According to DFT-r2SCAN, moganite (silica) (C2/c) (+1.6% (010) biaxial strain, out-of-plane dimension fixed) has an average nearest-neighbor distance ⟨dNN⟩ of 1.613 angstrom, a shortest O–neighbor distance in the first coordination shell of 1.612 angstrom and a distance from oxygen to the furthest atom in its first coordination sphere of 1.623 angstrom.
At the DFT-HSE06 level, BaPbHgO2I2 (Cm) shows an average volume per atom of 28.4 Å3/atom.
According to r2SCAN+D3(BJ), TiSOCl6 (P-1) (-3% biaxial strain in the (001) plane) (remark: doubtful) has a conduction-band effective mass of 2.83 m₀.
At the DFT-r2SCAN level, Al16CuRhRu6 (C2/m) ((001) biaxial strain, ε = +3%) shows a density of states within about 0.4 eV of the Fermi energy of 0.255 states/eV per atom and a half-trace of the in-plane stress tensor (compression negative) of 7.329 GPa.
At the PET-OMat-S (machine-learned potential) level, HfN3NbTa (P3m1) shows a C44 of 160.4 GPa, a Voigt-Reuss-Hill Poisson ratio ν_VRH of 0.368, a polycrystalline longitudinal sound velocity of 5.720 km s⁻¹, a speed of sound (shear waves, polycrystal) of 2.610 km s⁻¹ and a Debye temperature from elastic constants of 391.7 K.
According to HSEsol+SOC, C8H8I4 (P21/c) has a theoretical energy band gap of 3.46 eV.
According to PET-OMAD-S (machine-learned potential), Au8AgPb2 (C2/m) has a Voigt–Reuss–Hill shear modulus of 12.78 GPa, an aggregate Young's modulus Y (VRH) of 36.67 GPa, a Voigt-Reuss-Hill Poisson ratio ν_VRH of 0.435, a polycrystalline longitudinal sound velocity of 2.615 km s⁻¹, a speed of sound (shear waves, polycrystal) of 0.889 km s⁻¹ and a Debye temperature from elastic constants of 111.7 K.
According to DFT-HSE06, Fe5NiPt4 (P4/mmm) (-1.5% [001] uniaxial strain) has a density of states within about 0.2 eV of the Fermi energy of 0.357 states/eV per atom, a degree of spin polarisation around EF of -45.22 %, a largest atomic spin magnetic moment of 3.521 μ_B and a uniaxial stress (tension positive) of -3.017 GPa.